First-principles data

NaLuHf₂O₆ (#26) by r2SCAN+rVV10 → theoretical band gap 5.4 eV